Compound, Symmetry, Functional, Remark, Result
Y3ScAl4O12, "Pm, no. 6", DFT (LDA), doubtful: it includes the strain energy of another functional's geometry, formation energy -3.70 eV/atom
Hf3TiAu4, "Fmm2, no. 42", DFT-r2SCAN, doubtful: two programs disagree under PBEsol, net magnetization 0.30 μB/atom